First-principles data

Crystal	Space group	Functional	Electronic density of states near the Fermi level (within about 0.2 eV) [states/eV per atom]
tetragonal V5W3	P4/mmm	LDA	1.120